Simulation summary

With hybrid DFT (HSE06), we obtain for La4SnS3 [I4/mmm] an E_form of -2.0 eV atom⁻¹. With DFT (r2SCAN), we obtain for Hg5S4Te [R3m, rhombohedral] an E_form of -0.2 eV atom⁻¹.